amorphous Si3N4 surface with 4.3 NH2 nm⁻² and 4.3 NH nm⁻², reaction N-[C6H12BO2]* + MoCl5 → N-MoCl4* + [C6H12BO2]Cl at a full inhibitor layer of pinacolborane (bound by HBpin + H* → BC6H12O2* + H2; 1.7 per nm²), less one molecule per cell,, 1.16 nm² supercell by r2SCAN+rVV10 (remark: one patch of a glass that a learned potential made; the slab has a lower form) → Bader charge on the reacting N atom in the transition state -1.85 e, Bader charge on the reacting B atom in the transition state 2.26 e, Bader charge on the reacting Mo atom in the transition state 2.09 e, Bader charge on the reacting Cl atom in the transition state -0.63 e